r²SCAN+rVV10 predicts that N(O) substitutional point defect at the 180° domain wall with (010) wall plane in FE orthorhombic Pca2_1 HfO$_{2}$ (Pbca-type wall with reversed tetragonal displacements and in-register polar layers, defect of charge -1 at fractional coordinates (0.25, 0.75, 0.25) of the nonpolar parent, 3-fold oxygen site, wall area per defect 53 Å²) has a shortest bond distance around N at the energetically preferred domain-wall site of 2.00 Å, a N Bader charge at the energetically favored wall site of -1.71 e, a minimum N bond length in the lower-energy domain of 1.99 Å and a Bader charge on N in the energetically favoured domain of -1.70 e.